Within r2SCAN+rVV10, LiYNpS4 (Imma) is found to have an absolute local spin moment on Np including SOC of 2.78 μB.

YbAuSb (P6_3mc, #186) was studied in r²SCAN, where its antimony 5s band centre (filled states only, Fermi level at zero) equals -10.57 eV, its 5p-projected electron count per Sb site in the occupied bands equals 3.7 and its antimony 5p band centre (filled states only, Fermi level at zero) equals -3.91 eV.

Within r²SCAN, Tl2Ba2O5 (Pnma) is found to have a formation enthalpy of -1.8 eV atom⁻¹.

monoclinic Nb6C5 was studied in r²SCAN, where its C44 equals 181 GPa, its C55 equals 194 GPa, its C66 equals 164 GPa, its C15 equals -23.2 GPa, its C25 equals 25.2 GPa and its C35 equals 1.5 GPa.

PtTe5 (Cmmm, #65) was studied in r2SCAN+rVV10, where its plasma frequency equals 5.95 eV, its root-mean-square Fermi velocity equals 13.6 ×10⁵ m/s, its ρ0λ product equals 19.0 ×10⁻¹⁶ Ω m², its minimum plasma energy ħω_p equals 0.91 eV, its plasma frequency along the direction where it is highest equals 10.21 eV and its ρλ product along the best axis equals 6.46 ×10⁻¹⁶ Ω m².

La5CoGe2 (Pbam, #55) was studied in r²SCAN, where its plasma frequency equals 1.83 eV, its root-mean-square Fermi velocity equals 2.60 ×10⁵ m/s, its ρ0λ product equals 40.4 ×10⁻¹⁶ Ω m², its minimum plasma energy ħω_p equals 1.70 eV, its plasma frequency along the direction where it is highest equals 2.03 eV and its ρλ product along the best axis equals 35.4 ×10⁻¹⁶ Ω m².

gold(I) phosphide (Au3P) (Pmmn, #59) was studied in r²SCAN, where its ε2^inter(0.5 eV) equals 47, its ε2^inter(0.75 eV) equals 36, its ε2^inter(1 eV) equals 40, its ε2^inter(1.25 eV) equals 32, its ε2^inter(1.5 eV) equals 27 and its ε2^inter(2 eV) equals 26.

Eu2MgTaO6 (P2_1/c, #14) was studied in r²SCAN, where its absolute local spin moment on Eu including SOC equals 6.31 μB and its total spin moment M_spin with spin–orbit coupling (SOC) equals 12.96 μB per formula unit.

Cs2BeTe2 (Ibam, #72) was studied in r2SCAN+rVV10, where its mh* along c equals 0.88 m_e, its hole effective mass along the a axis equals 1.5 m_e and its hole effective mass along the b axis equals 2.4 m_e.

Ca4Ag3Ga (Pmm2, #25) was studied in r²SCAN, where its average volume of calcium atoms by Bader partitioning equals 16.2 Å^3, its average volume of silver atoms by Bader partitioning equals 37.0 Å^3 and its average volume of gallium atoms by Bader partitioning equals 36.4 Å^3.

BaVF7 (P2_1/m, #11) was studied in r²SCAN, where its linear pressure coefficient of Eg equals -21.3 meV/GPa, its computed derivative of the band gap with respect to ln V equals 0.91 eV, its computed dE_g^dir/d ln V equals 0.34 eV and its bulk modulus under hydrostatic loading equals 42.6 GPa.

Within r²SCAN, Ag5In2Ga2 (C2/m, #12) is found to have a modulus of rigidity of 12.9 GPa, a Young modulus of 36.6 GPa, a Poisson coefficient of 0.42, a ρ of 8.75 g/cm^3, a bulk modulus under hydrostatic loading of 68.1 GPa and an A^U of 13.

Within r²SCAN, LiTiTe2 (P-3m1, #164) is found to have a perceptual lightness L* of 65, an a* of -2, a CIELAB yellow-blue coordinate b* of 3 and a C* value in CIELAB color space of 3.

LaZn2 (P6/mmm, #191) was studied in r²SCAN, where its saturation magnetization equals 0.069 T and its Fermi-level spin polarization equals 26 %.

Ba3CeU2O9 (P3m1, #156) was studied in r2SCAN+U, where its absolute local spin moment on Ce including SOC equals 0.91 μB and its total spin moment M_spin with spin–orbit coupling (SOC) equals 1.86 μB per formula unit.

Within r²SCAN, Mg3HfCo8 (R3m, #160) is found to have a DOS at the Fermi level of 0.85 per eV per atom.

Within r²SCAN, Ta4Cr (I4/m, #87) is found to have an ε2^inter(3 eV) of 21 and an ε2^inter(5 eV) of 13.

Within r²SCAN, Ti2Ag3 (P4/nmm) is found to have a modulus of rigidity of 45.0 GPa, a Young modulus of 121 GPa, a Poisson coefficient of 0.34, a ρ of 8.24 g/cm^3, a bulk modulus under hydrostatic loading of 124 GPa and an A^U of 4.6.

BaCu(SeO4)2 (P-1) was studied in r²SCAN, where its modulus of rigidity equals 26.9 GPa, its Young modulus equals 68.5 GPa, its Poisson coefficient equals 0.27, its ρ equals 4.88 g/cm^3, its bulk modulus under hydrostatic loading equals 45.7 GPa and its A^U equals 1.4.

MnNi2Ir6 (P-1, #2) was studied in r²SCAN, where its electric field gradient Vzz at Mn equals 1.10 ×10²¹ V/m², its manganese electric field gradient (EFG) asymmetry parameter equals 0.78, its Mn quadrupolar coupling magnitude equals 8.81 MHz and its highest ν_NQR(Mn) equals 2.42 MHz.

C18H11N3O2 (P1, #1) was studied in r2SCAN+rVV10, where its electron effective mass m* equals 2.80 m_e.

Rb3Sm3ZrSe8 (R-3m, #166) was studied in r2SCAN+rVV10, where its electron effective mass m* equals 0.69 m_e.

FeCu4ZnAl2 (P4/mmm, #123) was studied in r²SCAN, where its formation enthalpy equals -0.1 eV atom⁻¹.

Within r²SCAN, Mn2WSi (Fm-3m, #225) is found to have a DOS at the Fermi level of 0.25 per eV per atom.